Computed values

G0W0@PBEsol run on Mn2Fe3Ni3 (R-3m), start: PBEsol finished: excited-electron lifetime at 2 eV from one-shot GW on top of PBEsol = 2.8 fs, electron inelastic mean free path at 2 eV (G0W0 on top of PBEsol) = 0.7 nm, G0W0/PBEsol hot-hole lifetime at 2 eV = 2.9 fs, hot-hole inelastic scattering length at 2 eV by G0W0 starting from PBEsol = 0.4 nm, electron inelastic mean free path at 5 eV (G0W0 on top of PBEsol) = 0.9 nm, PBEsol-based G₀W₀ electron inelastic mean free path ratio (majority over minority spin) at 2 eV = 35.0